First-principles data

Crystal	Symmetry	Case	Functional	r2SCAN+rVV10 work of adhesion W_ad with Al(001) [J m-2]
rhombohedral B3Zr	#166	partner: Al(001)	r²SCAN+rVV10	2.58
ZrMoAl6	P4/mmm	partner: Al(001), face: (0 0 1)	r²SCAN+rVV10	3.61